Fe2CoNi2 (space group I4/mmm)
functional: EAM (force field)
remark: without LO-TO splitting
highest zone-center phonon: 290 cm⁻¹

BiSbSe₃ (space group R3m)
functional: SevenNet-l3i5+D3(BJ) (machine-learned potential)
remark: without LO-TO splitting
highest zone-center phonon: 189 cm⁻¹

TiVSi₄ (space group F222)
functional: PET-OMat-S (machine-learned potential)
remark: without LO-TO splitting
highest zone-center phonon: 455 cm⁻¹

HfSnS2Se2 (space group Pm)
functional: rev-vdW-DF2
remark: without LO-TO splitting
highest zone-center phonon: 302 cm⁻¹

CdAl₂SnSb₄ (space group Cm)
functional: PET-MAD-S 1.6 (machine-learned potential)
remark: without LO-TO splitting
highest zone-center phonon: 313 cm⁻¹

Ta2WMo (space group Immm)
functional: EAM (force field)
remark: without LO-TO splitting
highest zone-center phonon: 215 cm⁻¹

Zr2O2STe (space group P21)
functional: MACE-MPA-0 (machine-learned potential)
remark: without LO-TO splitting
highest zone-center phonon: 475 cm⁻¹

NiZnSn₂ (space group P-3m1)
functional: GGA-PBEsol
remark: without LO-TO splitting
highest zone-center phonon: 236 cm⁻¹

In₃GaTe₂Se₂ (space group C2)
functional: GGA-PBEsol
remark: without LO-TO splitting
highest zone-center phonon: 238 cm⁻¹

AgCu₂Sn₂ (space group C2/m)
functional: PET-OMAD-S (machine-learned potential)
remark: without LO-TO splitting
highest zone-center phonon: 191 cm⁻¹

HfTiN (space group Cmmm)
functional: GGA-PBEsol
remark: without LO-TO splitting
highest zone-center phonon: 613 cm⁻¹

In₂AlP₂As (space group P3m1)
functional: PET-OMAD-S+D3(BJ) (machine-learned potential)
remark: without LO-TO splitting
highest zone-center phonon: 385 cm⁻¹

PdNiSi (space group Amm2)
functional: SevenNet-0 (machine-learned potential)
remark: doubtful: it relaxed to a cell whose proportions differ from the given one's by over 8%; without LO-TO splitting
highest zone-center phonon: 418 cm⁻¹

Hf₄CN (space group Cmmm)
functional: SevenNet-l3i5 (machine-learned potential)
remark: without LO-TO splitting
highest zone-center phonon: 424 cm⁻¹

Au₂Cu₂InSn (space group I4mm)
functional: PET-MAD-S 1.6 (machine-learned potential)
remark: without LO-TO splitting
highest zone-center phonon: 174 cm⁻¹

Mg₂SnSiN₄ (space group I-4)
functional: MACE-MPA-0 (machine-learned potential)
remark: without LO-TO splitting
highest zone-center phonon: 700 cm⁻¹

Ni2GeSi (space group Pmm2)
functional: GGA-PBEsol
remark: without LO-TO splitting
highest zone-center phonon: 366 cm⁻¹

ordered AlP₀.₅As₀.₅ (space group R3m)
functional: PET-OMat-S (machine-learned potential)
remark: without LO-TO splitting
highest zone-center phonon: 408 cm⁻¹

WMoS2Te2 (space group Cm)
functional: PET-OMAD-S+D3(BJ) (machine-learned potential)
remark: without LO-TO splitting
highest zone-center phonon: 409 cm⁻¹

beta-Sn₃N₄ (space group P6₃/m)
functional: GGA-PBE
remark: without LO-TO splitting
highest zone-center phonon: 728 cm⁻¹

MgAu₂Al (space group P6₃/mmc)
functional: GGA-PBE
remark: without LO-TO splitting
highest zone-center phonon: 270 cm⁻¹

Cd5SSe4 (space group R3m)
functional: SevenNet-l3i5 (machine-learned potential)
remark: without LO-TO splitting
highest zone-center phonon: 251 cm⁻¹

Ga₃PAsSb (space group Cm)
functional: PET-MAD-S 1.6 (machine-learned potential)
remark: without LO-TO splitting
highest zone-center phonon: 345 cm⁻¹

LaTiGe₂ (space group Cmcm)
functional: SevenNet-l3i5 (machine-learned potential)
remark: without LO-TO splitting
highest zone-center phonon: 225 cm⁻¹